Computed values

Q: What does HSE06 on r²SCAN+rVV10 geometries give for a (110) superlattice of rutile TiO2 and ZrO2 (2 and 2 cation planes in turn, stress-free, space group P-1) (remark: not checked against measurements)?
A: The theoretical energy band gap is 3.95 eV.

Q: What does transition-state theory on PBE0-D3(BJ) give for the gas-phase reaction Ga(OEt)3 + H2S → Ga(OEt)2(SH) + EtOH (remark: not checked against measurements; the reactants first form a complex; the barrier from the reactants' complex may be much higher)?
A: The log10 of the reaction frequency per molecule (s⁻¹) in 100 Pa of co-reactant at 200 °C is 5.5, the log10 of the reaction frequency per molecule (s⁻¹) in 100 Pa of co-reactant at 300 °C is 4.9 and the log10 of the reaction frequency per molecule (s⁻¹) in 100 Pa of co-reactant at 400 °C is 4.5.

Task: estimate the r²SCAN+rVV10 result for the reaction C6H13S* → C6H13* + S* at a full inhibitor layer of hexanethiol (bound by HexSH → C6H13S* + ½ H2; 5.7 per nm²) on pristine Ru(0001) (1.57 nm² cell) (remark: this method missed its lab check on layers' densities and losses; the products may lie far above their lowest places).
Answer: reaction energy to the adsorbed products 0.45 eV

Q: What does DD-PBE0 on HSE06 geometries give for Zr on Si's site in α-quartz SiO2 in P3221 (charge -1, spin 1/2, about C2 symmetry, nucleus: O with 1 Si at 1.58 Å and 1 Zr at 2.00 Å, 2.0 Å from the atom with the most spin, mean of 2 alike) (remark: a lower, rearranged state exists)?
A: The ¹⁷O A_iso is -0.76 MHz, the anisotropic ¹⁷O hyperfine coupling constant b (A∥ = a + 2b) is -4.17 MHz, the e²qQ/h for ¹⁷O is -2.58 MHz and the atomic spin population (Voronoi partitioning) is 0.051 electrons.

Task: estimate the LAK on r²SCAN geometries result for a Ga atom (bonded to 4 O; 3.67 Å from the defect) at interstitial H (charge +1; as a hydroxyl; nearest metals Ga at 2.4 Å, Ga at 2.5 Å, Ga at 2.7 Å, Ga at 3.1 Å and Ga at 3.3 Å) in Ga2O3 (amorphous) (remark: such values missed their lab check; a learned potential made the glass; includes a lasting rearrangement of the glass; the sign means little, as η is near 1).
Answer: C_Q(⁷¹Ga) 22.7 MHz

Q: What does r²SCAN+rVV10 give for zinc blende GaN with Zn on 16.7% of the cation sites and Hf on 16.7% of the cation sites (stress-free, one quasi-random Ga32Zn8Hf8N48 cell)?
A: The volume per cation site is 23.98 Å3.

Q: What does B2GP-PLYP-D3(BJ)//ωB97X-D3(BJ) give for gaseous ZrEt (name: ethylzirconium) (remark: not checked against measurements; a ground state's spin is unsure; spin-contaminated)?
A: The E(neutral) − E(anion) with both at the neutral equilibrium geometry is 0.48 eV and the adiabatic electron affinity EA_ad is 0.56 eV.

Q: What does B2GP-PLYP-D3(BJ)//ωB97X-D3(BJ) give for the Cl-loss channel forming TeCl3⁻ in DEA to gaseous TeCl4 (remark: not checked against measurements)?
A: The thermochemical reaction threshold ΔE(0 K) is -1.32 eV.

Q: What does transition-state theory on rev-vdW-DF2//r²SCAN+rVV10 give for MoF6 adsorbed on a full inhibitor layer of bis(dimethylamino)dimethylsilane (bound by SiMe2(NMe2)2 → SiC4H12N* + C2H6N*; 1.3 per nm²) on pristine W(110) (1.48 nm² cell) (remark: not checked against measurements; with estimated vibrations)?
A: The Arrhenius activation energy Ea,des for desorption of the intact molecule, T = 400 °C is 2.07 eV, the log10(k_des/s⁻¹) for molecular desorption at 250 °C is -3.4, the log10(k_des/s⁻¹) for molecular desorption at 400 °C is 1.1 and the log10(k_des/s⁻¹) for molecular desorption at 550 °C is 3.9.

Task: estimate the ωB97X-D3(BJ) result for the transition state of the gas-phase oxidative addition Mo(CH2CHCH2)Cp(CO) + H2O → MoH(CH2CHCH2)Cp(OH)(CO) (singlet path).
Answer: magnitude of the imaginary wavenumber 1293 cm-1, additional inter-reactant C–H bond distance 1.64 Å, Mayer bond order of the additional C–H bond between the two reactants 0.23 and net charge of the first reactant fragment from Hirshfeld population analysis 0.15 e

Task: estimate the DFT (LDA) result for polar orthorhombic (Pca21) HfO2 with Mg on 3.12% of the cation sites and compensating vacancies on 1.56% of the O sites ((001) film at -3% biaxial strain, one quasi-random Hf31MgO63 cell, uniform polarization reversal through the tetragonal structure) (remark: the same calculation in r2SCAN+rVV10 missed its lab check; real films switch at far lower fields).
Answer: intrinsic coercive field from the maximum slope of the switching path, forward 15.7 MV/cm and Ec,int from the path's maximum slope, backward direction 14.4 MV/cm

Measurements on Al3Ta (I4/mmm) find a = 3.851, c = 8.558 Å (D0_22).
Task: estimate the DFT-PBEsol result for D022 Al3Ta (D022 structure).
Answer: a 3.8278 Å and c-axis lattice parameter 8.5004 Å

Task: estimate the r²SCAN on r²SCAN+rVV10 geometries result for a slab model of the orthorhombic Pca21 Hf0.5Zr0.5O2 (111) surface (free-standing, 5 cation layers) (polar axis c, Hf and Zr in alternate planes, with 4 × (O replaced by NH) on each face per 45 Å² cell) (remark: not checked against measurements; includes the effect of the field from its faces' net charge).
Answer: surface excess energy per unit area, averaged over the top and bottom surfaces and referenced to the crystal and free NH3 and H2O at 0 K 3.082 J m⁻², total energy referenced to the monoclinic (P21/c) bulk crystal and isolated NH3 and H2O at T = 0 K 927.8 meV per cation and total-energy change per substitution of NH for O on the bare film, with uptake of NH3 and release of H2O (negative when energetically favoured) 1.182 eV

Q: What does RPBE ΔSCF on r²SCAN+rVV10 geometries give for a Cl atom (bonded to 3 Mo of the surface) of adsorbed atomic Cl on bare Mo(110) surface (coverage 0.89 per nm²)?
A: The Fermi-referenced Cl 2p3/2 XPS binding energy calibrated to a single measured peak is 199.40 eV.

Task: estimate the optB88-vdW//rev-vdW-DF2 result for *CH2CH2CHC → *CHCH2CHC + *H over Rh(211) (remark: the same calculation in rev-vdW-DF2 missed its lab check).
Answer: reaction barrier measured from the adsorbed reactant 0.50 eV

Task: estimate the rev-vdW-DF2 result for an adlayer of AlCl on Al-terminated RuAl(100) (1.07 nm² cell) (remark: not checked against measurements).
Answer: average E_ads at 0.9 adsorbates/nm², negative for exothermic adsorption -1.45 eV, average E_ads at 3.7 adsorbates/nm², negative for exothermic adsorption -2.15 eV, average E_ads at 4.7 adsorbates/nm², negative for exothermic adsorption -2.13 eV, average E_ads at 5.6 adsorbates/nm², negative for exothermic adsorption -2.06 eV, average E_ads at 6.5 adsorbates/nm², negative for exothermic adsorption -2.01 eV and average E_ads at 8.4 adsorbates/nm², negative for exothermic adsorption -1.85 eV

Q: What does RPBE//rev-vdW-DF2 give for the surface reaction TiF4(ads) + SiCl3(ads) → TiF3(ads) + SiCl3F(ads) on Si-terminated C54 TiSi2(111) (remark: this method puts whole depositions too far uphill)?
A: The reaction energy with each species adsorbed separately is 0.17 eV.

Q: What does hybrid DFT (HSE06) give for tetragonal (P42/nmc) ZrO2 co-doped with 12.5 at.% Y and 6.25 at.% W (cation basis) (stress-free, one quasi-random Zr26Y4W2O64 cell) (remark: not checked against measurements; the tetragonal cell is distorted, and is tetragonal only on average)?
A: The theoretical energy band gap (counting any defect levels) is 4.60 eV.

Task: estimate the B2GP-PLYP-D3(BJ)//ωB97X-D3(BJ) result for gaseous NbF⁺ (quartet, cation of: niobium monofluoride) (remark: the doublet is spin-contaminated, so the true gap may differ much; an electronic state is unsure).
Answer: electronic energy of the doublet relative to the quartet 0.52 eV

Task: estimate the rev-vdW-DF2 result for one Ti atom replacing one Si atom 4.4 Å under the Si-terminated (112) face of MoSi2 in its tetragonal form.
Answer: vertical position of Ti above the clean surface's outermost atoms -4.03 Å, Ti offset from the lattice site 0.32 Å, minimum Ti–Mo interatomic distance 2.53 Å, minimum Ti–Si interatomic distance 2.64 Å, partial charge on Ti from Bader analysis 1.14 e and largest atomic displacement in the host lattice 0.29 Å

Task: estimate the LAK + Landauer transport result for interstitial O solute at the (111) twin interface in NiSi with the MnP structure (2.63 solute atoms per nm²) (remark: the same calculation in r2SCAN missed its lab check on pure metals' clean boundaries; may not be converged).
Answer: solute contribution to the specific grain boundary resistance 0.36 fΩ m², RA product 1.99 fΩ m², average reflection probability R 54.7 % and Landauer conductance divided by cross-sectional area 0.2750 ×10¹⁵ S/m²

Q: What does PBEsol on HSE06 geometries give for Cr on Si's site in 4H-SiC in P63mc (4H polytype, charge 0, spin 1, on the quasi-cubic site of Si, about C3v symmetry, nucleus: Si with 4 C at 1.88 to 1.89 Å, 3.07 Å from the atom with the most spin, mean of 9 alike) (remark: the isotropic part lacks core polarization)?
A: The A_iso(²⁹Si) is -17.7 MHz and the ²⁹Si dipolar hyperfine coupling T (A∥ = a_iso + 2T) is -1.17 MHz.

Task: estimate the DFT (r2SCAN) result for C on Si's site next to interstitial H in β-Si3N4 in P63/m (charge +1, C1 symmetry, local vibrational mode: the 2nd highest of 5, mainly a stretch of N-C).
Answer: ν_harm 1296 cm-1, harmonic LVM frequency ω after D-for-H substitution at the defect 1291 cm-1, harmonic wavenumber ν̃ with the defect's carbon-12 atom replaced by carbon-13 1267 cm-1 and harmonic LVM frequency for ¹⁵N instead of ¹⁴N at one nitrogen located 1.37 Å from the defect carbon 1287 cm-1

Q: What does transition-state theory on r²SCAN+rVV10 give for the etch step *Cu + *I → CuI(g) (the Cu is an adatom, and takes I from the terrace) on Cu(111) bearing 1.1 terrace I per nm² (0.88 nm² cell) (remark: not checked against measurements; a higher saddle may lie on the way; the products lie above the transition state)?
A: The log10 of the first-order rate constant k (s⁻¹) for crossing the barrier at 25 °C is 11.5, the log10 of the first-order rate constant k (s⁻¹) for crossing the barrier at 250 °C is 11.8 and the log10 of the first-order rate constant k (s⁻¹) for crossing the barrier at 600 °C is 12.0.

Q: What does TASK on r²SCAN geometries give for In2O3 in the Ia-3 structure with 3.12% substitution of In by Ta (9.5×10²⁰ cm⁻³) (periodic array of neutral dopants, site beside 6 O, at the undoped r2SCAN lattice, site symmetry 2, no spin-orbit coupling) (remark: the same calculation in HSE06 missed its lab check; another form is close in energy, and other methods may prefer it)?
A: The theoretical shift in bandgap energy from the undoped to the doped crystal (host-like band edges) is -0.003 eV.

Q: What does optB88-vdW//rev-vdW-DF2 give for CH3CH2C on Al/Sc-terminated Al3Sc(111) (remark: the same calculation in rev-vdW-DF2 missed its lab check)?
A: The formation energy relative to CH4(g) and H2(g) is 2.44 eV.

Task: estimate the scalar-relativistic MP2 result for a free pair of neutral arsenic and iridium atoms (lowest electronic state found, relative to the separate atoms) (remark: not checked against measurements).
Answer: interatomic potential at 0.5 Å 3016.8 eV, interatomic potential at 0.6 Å 1573.9 eV, interatomic potential at 0.7 Å 874.8 eV, interatomic potential at 0.8 Å 517.6 eV and interatomic potential at 0.9 Å 317.9 eV

Q: What does PBE0-D3(BJ)/SMD//B3LYP-D4 with no outer waters give for the aqueous conversion of [WO2F2(OH)2]²⁻ (distorted octahedral, singlet) to [WO3F2]²⁻ (trigonal bipyramidal, singlet) (balanced by liquid water) (remark: not checked against measurements)?
A: The standard Gibbs energy change at 25 °C is 3.3 kJ mol⁻¹.

Q: What does r²SCAN on HSE06 geometries give for Ru on Hf's site in monoclinic HfO2 in P21/c (charge +1, spin 3/2, about C1 symmetry, nucleus: O with 1 Ru at 2.06 Å and 3 Hf at 2.18 to 2.31 Å, 2.06 Å from the atom with the most spin)?
A: The e²qQ/h for ¹⁷O is -3.35 MHz and the atomic spin population (Voronoi partitioning) is 0.085 electrons.

Q: What does harmonic transition-state theory on optB88-vdW//rev-vdW-DF2 give for OSiO* → SiO* + O* on the Si-terminated TaSi2(10-12) surface (remark: the same calculation in rev-vdW-DF2 missed its lab check on barriers; the surface itself rearranges)?
A: The log10 of the reverse rate coefficient in s⁻¹ per surface site at 300 °C, for unit coverages of the reacting species is 5.3.

Task: estimate the HSE06-D3(BJ)//r²SCAN+rVV10 result for the reaction CBr4(g) → CBr3* + Br* (dissociative adsorption) at the two atoms of one dimer (bare As and bare As) on c(4×4)β reconstruction of clean GaAs(001) (the dimer is the middle one of its block, 1.28 nm² cell) (remark: not checked against measurements).
Answer: reaction energy from separated reactants to product -0.68 eV

Task: estimate the LAK result for LaPd2Sb2 in P4/nmm (r2SCAN structure).
Answer: G/A (ballistic) across (001) 0.264 ×10¹⁵ S/m², G/A (ballistic) across (100) 0.389 ×10¹⁵ S/m², G/A (ballistic) across (110) 0.374 ×10¹⁵ S/m², G/A (ballistic) across (101) 0.382 ×10¹⁵ S/m² and G/A (ballistic) across (111) 0.369 ×10¹⁵ S/m²